Computed values

With r²SCAN+rVV10, we obtain for C₁₀H₈N₁₄Zn (space group P1̄) an average partial charge on zinc by Bader partitioning of 1.34 e, an average partial charge on carbon by Bader partitioning of 0.30 e, an average partial charge on nitrogen by Bader partitioning of -0.37 e and an average partial charge on hydrogen by Bader partitioning of 0.10 e.

With r2SCAN, we obtain for EuNaB₁₂ (space group Fm3̄m) an average partial charge on sodium by Bader partitioning of 0.89 e, an average partial charge on europium by Bader partitioning of 1.72 e and an average partial charge on boron by Bader partitioning of -0.22 e.

With r2SCAN, we obtain for SnAu₁₁Ca (space group C2/m) an average partial charge on calcium by Bader partitioning of 1.54 e, an average partial charge on gold by Bader partitioning of -0.22 e and an average partial charge on tin by Bader partitioning of 0.88 e.

Calculations on Gd2GeWO8 (space group I-4) with r2SCAN yield an average partial charge on gadolinium by Bader partitioning of 2.25 e, an average partial charge on germanium by Bader partitioning of 2.45 e, an average partial charge on tungsten by Bader partitioning of 3.05 e and an average partial charge on oxygen by Bader partitioning of -1.25 e.

With r2SCAN, we obtain for InNb (space group I4/mmm) an average partial charge on niobium by Bader partitioning of 0.29 e and an average partial charge on indium by Bader partitioning of -0.29 e.

With r²SCAN+U, we obtain for In2CrVO6 (space group R3) an average partial charge on indium by Bader partitioning of 1.95 e, an average partial charge on chromium by Bader partitioning of 1.88 e, an average partial charge on vanadium by Bader partitioning of 1.97 e and an average partial charge on oxygen by Bader partitioning of -1.29 e.

With r2SCAN, we obtain for Pt₆Pd₂Ca₂P (space group Amm2) an average partial charge on calcium by Bader partitioning of 1.49 e, an average partial charge on palladium by Bader partitioning of -0.13 e, an average partial charge on platinum by Bader partitioning of -0.49 e and an average partial charge on phosphorus by Bader partitioning of 0.20 e.

With r2SCAN, we obtain for Ca2Mg3Pd (space group R-3m) an average partial charge on calcium by Bader partitioning of 1.25 e, an average partial charge on magnesium by Bader partitioning of 0.50 e and an average partial charge on palladium by Bader partitioning of -4.00 e.

Calculations on ZnCoSr (space group Imma) with r2SCAN yield an average partial charge on strontium by Bader partitioning of 1.20 e, an average partial charge on cobalt by Bader partitioning of -0.64 e and an average partial charge on zinc by Bader partitioning of -0.56 e.

With r²SCAN+rVV10, we obtain for C₁₀H₁₂N₂NiO₆S₂ (space group P1̄) an average partial charge on nitrogen by Bader partitioning of -1.32 e, an average partial charge on hydrogen by Bader partitioning of 0.28 e, an average partial charge on nickel by Bader partitioning of 1.36 e, an average partial charge on carbon by Bader partitioning of 0.17 e, an average partial charge on oxygen by Bader partitioning of -1.32 e and an average partial charge on sulfur by Bader partitioning of 2.06 e.

Calculations on AuSc₂Si₃ (space group Fmmm) with r2SCAN yield an average partial charge on scandium by Bader partitioning of 1.58 e, an average partial charge on gold by Bader partitioning of -2.03 e and an average partial charge on silicon by Bader partitioning of -0.38 e.

Calculations on Al₂MgSc (space group P4/mmm) with r2SCAN yield an average partial charge on scandium by Bader partitioning of 1.26 e, an average partial charge on magnesium by Bader partitioning of 1.47 e and an average partial charge on aluminum by Bader partitioning of -1.36 e.

With r2SCAN, we obtain for LaZr4Zn5 (space group P4/mmm) an average partial charge on lanthanum by Bader partitioning of 0.97 e, an average partial charge on zirconium by Bader partitioning of 1.10 e and an average partial charge on zinc by Bader partitioning of -1.07 e.

Calculations on PtAg₂NaBr₈ (space group P2/m) with r²SCAN+rVV10 yield an average partial charge on sodium by Bader partitioning of 0.87 e, an average partial charge on silver by Bader partitioning of 0.58 e, an average partial charge on platinum by Bader partitioning of 0.66 e and an average partial charge on bromine by Bader partitioning of -0.34 e.

With r2SCAN, we obtain for RhTeS2 (space group R-3m) an average partial charge on rhodium by Bader partitioning of 0.62 e, an average partial charge on tellurium by Bader partitioning of 0.35 e and an average partial charge on sulfur by Bader partitioning of -0.49 e.

With r2SCAN, we obtain for MgNbTeO6 (space group P-31c) an average partial charge on magnesium by Bader partitioning of 1.79 e, an average partial charge on niobium by Bader partitioning of 2.77 e, an average partial charge on tellurium by Bader partitioning of 2.95 e and an average partial charge on oxygen by Bader partitioning of -1.25 e.